DFT results

r2SCAN+U run on VThO3 (Pnma) finished: frequency of the lowest-lying optic mode at the zone centre = 52 cm^-1
Boltzmann equation in r2SCAN, with Y's mass set to 175 run on Y2CF2 (P63mc), temperature: 300, mass of: Y, mass: 175.0 finished: orientation-averaged phonon thermal conductivity at 300 K from the Boltzmann transport equation using r²SCAN and a modified mass for one element = 5.14 W/(m K), r2SCAN Boltzmann-transport lattice thermal conductivity κ_l along the best-conducting direction at 300 K after mass substitution on one element = 6.78 W/(m K), smallest principal component of the lattice thermal conductivity tensor at 300 K from the Boltzmann transport equation with r²SCAN and a modified mass for one element = 1.86 W/(m K), ratio of maximum to minimum directional lattice thermal conductivity at 300 K from the Boltzmann transport equation with r2SCAN and an altered atomic mass for one element = 3.65, direction-averaged κ_L at 300 K without isotope scattering (r2SCAN phonon BTE, modified atomic mass for one element) = 5.14 W/(m K), mean phonon Γ/ω at 300 K (r2SCAN BTE, atomic mass of one species altered) = 2.54 %
r2SCAN, for the best-conducting or the mean polarisation run on VTa3Sr4O12 (P4/mnc), wavelength: 555, thickness: 200 finished: first plasmon energy E_p (best-conducting or mean polarisation) = 0.71 eV
r2SCAN+rVV10 run on (10-11) gamma-In2Se3 surface (P61) finished: surface energy = 0.5 J m⁻²
r2SCAN+U run on Zn2FeF6 (C2/m) finished: magnetic moment per atom = 0.0 μ_B/atom
GGA-PBEsol run on MnBe3 (Pm-3m), (221) surface finished: surface energy = 3.0 J m⁻²
r²SCAN run on (21-30) C14 Laves phase Ru2Zr surface finished: work function φ = 4.0 eV
vdW-DF-cx run on NbIn2S2 (P63/mmc) finished: formation energy from the elements = -0.8 eV/atom
r²SCAN run on Zn3Ta2N3 (R-3m) finished: V/N = 13 Å^3/atom
r²SCAN run on Al2VNb (P4/mmm) finished: theoretical density = 5.27 g/cc, energy of cohesion = 4.90 eV/atom, DOS at E_F = 0.353 per eV per atom
GGA-PBEsol run on Tc8BC (P-6m2) finished: formation energy from the elements = -0.1 eV/atom
r²SCAN run on BeScAlTiO6 (P212121) finished: bulk modulus B = 209 GPa
r2SCAN+rVV10 run on Ni2SmAs2 (I4/mmm) finished: max. plasma freq. = 4.89 eV, ratio of the largest to the intermediate principal plasma frequency = 1.2
linear response in r2SCAN run on Sc2ZrTiN4 (R-3m) finished: electron-phonon coupling constant λ = 0.51
r²SCAN run on ordered Mg0.25Cd0.75Ag (Im-3m) finished: formation energy from the elements = -0.1 eV/atom
rev-vdW-DF2 run on AuGe2 (Pbca) finished: theoretical density = 9.50 g/cc, energy relative to competing phases = 37 meV atom⁻¹, DOS at E_F = 0.37 per eV per atom
GGA-PBEsol run on Al2Be3Co (P63/mmc) finished: magnetic moment per atom = 0.0 μ_B/atom
r²SCAN run on Zn3TiSn2N6 (Pmc21) finished: V/N = 13 Å^3/atom
r²SCAN run on Ru3OsGa4Al4 (C2) finished: V/N = 14 Å^3/atom
r2SCAN+U run on NiBeO3 (P63/mmc) finished: computed lowest direct bandgap = 1.06 eV
r²SCAN run on Ca2AgN (P21/m) finished: theoretical density = 4.16 g/cc, energy of cohesion = 3.67 eV/atom, DOS at E_F = 0.123 per eV per atom
r²SCAN run on CaAlSi (Pnma), (112) surface finished: surface energy = 0.7 J m⁻²
HSE06 run on NH4Na2Tl3Be2InAlF14 (P1) finished: computed lowest direct bandgap = 4.58 eV
r²SCAN run on Sc3Si5 (P-62m), spin-orbit: if heavy finished: 300 K resistivity of 8-nm-wide square nanowires from r2SCAN, corrected for spin-orbit interaction where applicable = 64.3 uOhm cm
r²SCAN run on (101) MnMgS2 surface (P-4m2) finished: surface energy = 0.9 J m⁻²
r²SCAN run on W2TaSi5 (P4/mmm) finished: theoretical density = 10.25 g/cc, energy relative to competing phases = 210 meV atom⁻¹, energy of cohesion = 6.07 eV/atom, DOS at E_F = 0.45 per eV per atom
r2SCAN+DMFT at 600 K with a fixed double counting, paramagnetic, with an assumed rate for phonons run on Mn2FeAl (Imm2) finished: DMFT-calculated specific electrical resistance at 600 K = 149 uOhm cm, paramagnetic-state thermoelectric power at 600 K from dynamical mean-field theory = -1 uV/K
r2SCAN, at 300 K with vibrations run on Nd4Na5Si4O16F (I-4) finished: equilibrium volume at 300 K (r2SCAN + phonons) = 13.18 Å^3/atom
Boltzmann equation in r2SCAN+U run on PtTiO4 (I41md), temperature: 300 finished: r2SCAN+U direction-averaged lattice thermal conductivity κ_L at 300 K = 18.2 W/(m K), smallest principal value of the lattice thermal conductivity tensor at 300 K from the Boltzmann transport equation with r²SCAN+U = 16.75 W/(m K), κ_lat anisotropy ratio (max/min) at 300 K from BTE calculations using r2SCAN with a Hubbard U correction = 1.26, r2SCAN+U BTE mode-averaged phonon linewidth normalized by frequency at 300 K = 1.27 %, off-diagonal share of the phonon thermal conductivity at 300 K in an r2SCAN+U BTE calculation = 2.60 %
r²SCAN run on ZnAg2SiSe4 (I-4) finished: modulus of rigidity (G) = 15 GPa, Young's modulus = 42 GPa
DD-r2SCANH with spin-orbit coupling run on BeAl2Se4 (P-42m) finished: excess of the smallest direct bandgap over the fundamental bandgap at the DD-r2SCANH level = 0.00 eV
perturbation theory (r2SCAN) run on Rh3BiS6 (P-31c), temperature: 900, bands: hse06, carriers: holes, doping: 19 finished: high-frequency dielectric constant used as input to AMSET = 16.7